DFT results

Formula; Symmetry; System; Functional; Result
Zr4Co4NiPd; Pmmm; 1 + 1 superlattice; EAM (force field); volume 16 Å³ per atom
Ca2Ni3CuSi2; P3m1; -; PBEsol; energy of formation -0.5 eV per atom